Simulation summary

Experimentally, bulk CsCl (Pm-3m) has a band gap of 8.0 eV. Within PBEsol, the (001) surface of rock-salt CsCl (space group Fm-3m) (3.4 Å film) is found to have a theoretical Eg of 4.5 eV. Within RPBE, the (001) surface of Al (space group Fm-3m) (6.1 Å film) (remark: doubtful) is found to have a near-Fermi-level density of states (DOS, window half-width ≈ 0.2 eV) of 0.396 states/eV per atom.